We ran GFN1-xTB (tight binding) on the tin silicide Sn3Si7 in No. 44 and found that its V/N is 24.9 Å³ per atom.

We ran MACE-MPA-0 (machine-learned potential) on ZnInAsSe in No. 160 (+0.5% isotropic strain within the (0001) plane) and found that its V/N is 27.1 Å³ per atom.

We ran r²SCAN on CdHe2TiF6 in No. 225 and found that its V/N is 13.7 Å³ per atom.

When MnHgCl2 in C2/m (+0.8% biaxial strain in the (010) plane) is calculated with SevenNet-0 (machine-learned potential) (remark: doubtful: it relaxed to a cell whose proportions differ from the given one's by over 8%), the V/N is 31.4 Å³ per atom.

When the lead cadmium telluride Pb3CdTe4 in No. 12 is calculated with PBEsol, the V/N is 31.7 Å³ per atom.

When the barium magnesium sulfide BaMgS2 in No. 63 is calculated with SOGGA, the V/N is 25.2 Å³ per atom.

We ran PET-OMat-S (machine-learned potential) on ZrNbAs in I4/mmm and found that its V/N is 18.6 Å³ per atom.

We ran PBEsol on In4S5Te in No. 12 and found that its V/N is 24.2 Å³ per atom.

We ran LDA on the bismuth molybdenum nitride BiMoN3 in No. 63 (-3% isotropic strain within the (001) plane) and found that its V/N is 13.2 Å³ per atom.

We ran MACE-MPA-0 (machine-learned potential) on Mg2Zn3Al in R-3m and found that its V/N is 17.2 Å³ per atom.

We ran SevenNet-0 (machine-learned potential) on the scandium zirconium carbide Sc4ZrC4 in No. 87 and found that its V/N is 14.5 Å³ per atom.

We ran SG4 on Sn6STe5 in No. 164 (at a pressure of 1 GPa) and found that its V/N is 28.7 Å³ per atom.